First-principles data

Calculations on F migration by the interstitial mechanism in CuAl2 in I4/mcm with RPBE on rescaled r2SCAN geometries (remark: not checked against measurements) yield a migration energy Em along [001] excluding zero-point energy of 0.31 eV and a migration energy Em along [001] including r2SCAN ZPE of 0.27 eV. With HSE06, we obtain for the nitrogen-on-oxygen substitutional defect in amorphous indium-gallium-zinc oxide (In:Ga:Zn molar ratio of 5:1:3) (site-averaged) (remark: a learned potential made the glass; not checked against measurements, and a related check on crystals missed) a (-/+) transition level above the valence band of 1.56 eV. With r2SCAN + a Boltzmann size-effect model, we obtain for orthorhombic Al2NiSc in Cmcm (monocrystalline with (011) top facet, current flow along [100], zero surface specularity) (remark: not checked against measurements; its bulk resistivity comes from a calculation that missed its lab check) a 295 K resistivity of a 5 nm-thick film of 20.1 μΩ-cm, a 295 K resistivity of a 10 nm-thick film of 15.7 μΩ-cm and a 295 K resistivity of a 20 nm-thick film of 13.4 μΩ-cm. With r2SCAN with HSE06 band edges, we obtain for a Sn atom occupying a Ge lattice site in rutile germanium(IV) oxide (under the most favourable growth conditions for the dopant, Δμ_Sn = -0.16 eV and Δμ_Ge = 0 eV relative to the elemental phases) (remark: not checked against measurements) a formation energy in the 0 charge state with the Fermi level at the valence band maximum of 0.65 eV and a ΔHf (EF = E_VBM + Eg/2) of 0.65 eV. With r2SCAN+rVV10, we obtain for epitaxial Pt strained to the in-plane lattice of Hf(0001) a biaxial coherency strain relative to the film's own unstrained face-centered cubic (111) plane (positive in tension) of 14.8 %. With r2SCAN, we obtain for SnO2 (P42/mnm) with W on 2.08% of the Sn sites (5.7×10²⁰ cm⁻³) (periodic array of neutral dopants, at the undoped r2SCAN lattice, no spin-orbit coupling) (remark: not checked against measurements) a rigid-band Fermi level above the CBM of the pristine host at the same electron density of 0.899 eV and a D(EF) for rigid bands of the pure host at matched electron density of 1.2e+21 per eV per cm³. With r2SCAN-D4//ωB97X-D3(BJ), we obtain for the gas-phase dissociation MoCl4(OMe) → MoCl3(OMe) + Cl (remark: not checked against measurements) a bond dissociation energy D_0 of 2.61 eV. Calculations on a Ga atom (bonded to 4 O; 2.98 Å from the defect) at interstitial H (charge -1; as a hydroxyl; nearest metals Ga at 2.4 Å, Zn at 2.6 Å, Zn at 2.8 Å, In at 2.9 Å and Ga at 3.0 Å) in a-InGaZnO (In:Ga:Zn = 4:2:3) with r2SCAN (remark: not checked against measurements; a learned potential made the glass; metals trap two of the electrons, and in HSE06 such forms are almost never as stable as charge +1; without the cell's charged background, about 0.2 eV higher per unit of positive charge; with the core hole its sign may differ) yield a Ga 1s binding energy shift without final-state effects, relative to the Ga average in the defect-free film of 0.08 eV and a Ga 1s BE shift (initial state only, same atom, defective minus pristine) of 0.20 eV. With CCSD(T)//PBE0-D3(BJ), we obtain for the gas-phase reaction BiMe2(NHMe) → BiMe2 + NHMe (remark: not checked against measurements) a bond dissociation enthalpy (BDE) at 298 K of 207.7 kJ/mol. Calculations on a free-standing (001) slab of polar orthorhombic (Pca21) HfO2 with 6 cation layers (Ps along c, 1×2 surface mesh, O²⁻ added to and removed from the positive and negative faces respectively, 1 each per 52 Å² cell) with r2SCAN+rVV10 (remark: not checked against measurements) yield an average Bader charge per cation in cation layer 1 from the P+ surface of 2.57 e, an average Bader charge per cation in cation layer 2 from the P+ surface of 2.65 e, an average Bader charge per cation in cation layer 3 from the P+ surface of 2.66 e, an average Bader charge per cation in cation layer 4 from the P+ surface of 2.66 e, an average Bader charge per cation in cation layer 5 from the P+ surface of 2.65 e and an average Bader charge per cation in cation layer 6 from the P+ surface of 2.56 e. Calculations on a Si atom (bonded to 4 F, and to O of the surface) of intact adsorbed SiF4 on Mo(110)-(2×1)-O (θ = 1/2, 3-fold hollow sites) (areal coverage of 0.89 per square nanometer) with r2SCAN ΔSCF on r2SCAN+rVV10 geometries (remark: its lab check passed, but had no case like this; partly dissociated, with a bond stretched by over 18%; at best metastable, as a reacted form is lower) yield a binding energy of the Si 2p3/2 photoemission line (zero at the Fermi level, calibrated using one measured line) of 103.41 eV. With DD-PBE0 on r2SCAN+rVV10 geometries, we obtain for rutile TiO2 ((111) film at 25% of the full misfit strain on WO2, space group C2/c) (remark: not checked against measurements) a calculated E_gap of 3.08 eV. With DD-r2SCAN, we obtain for Zn on Ga's site in InGaZnO4 in P2/m (with its cations ordered, in its lowest form at each charge) (remark: not checked against measurements) a (0/+) donor level above the valence band of 0.60 eV, a pressure coefficient of the (+1/0) transition level relative to the valence band maximum of -23 meV/GPa and a pressure coefficient of the (+1/0) transition level relative to the conduction band, as depth below the CBM of 46 meV/GPa. With HSE06 (partly with r2SCAN force constants) + T-matrix and Boltzmann transport, we obtain for In at a substitutional site in germanium (Ge) (1×10²⁰ cm⁻³ of defects in the -1 charge state, neglecting phonon-carrier scattering) (remark: the same calculation in r2SCAN missed its lab check on dopants that give free carriers) a relative lowering of the 300 K lattice thermal conductivity of 28 % and an increase in thermal resistivity at 300 K of 5.9 m K/kW. Calculations on atomic O adsorbed on bare 4H-SiC(11-20) (surface concentration 0.93E14 cm-2) with HSE06-D3//r2SCAN+rVV10 (remark: the same calculation in r2SCAN+rVV10 missed its lab check; a bond of the surface opens) yield an E_slab+ads − E_slab − E_ads,free of -5.12 eV and an adsorption energy using one-half the total energy of free O2 as the zero of -2.41 eV. Calculations on an interstitial Ta atom in elemental silicon (Si) (charge 0, spin 1/2, about C3v symmetry, nucleus: Si with 4 Si at 2.32 to 2.48 Å and 1 Ta at 2.46 Å, 2.46 Å from the atom with the most spin, mean of 3 alike) with PBEsol on HSE06 geometries (remark: sensitive to the k-mesh; the isotropic part lacks core polarization) yield a Fermi-contact hyperfine coupling a for silicon-29 of -2.94 MHz and a ²⁹Si anisotropic hyperfine parameter b (with A∥ = a + 2b) of 0.33 MHz.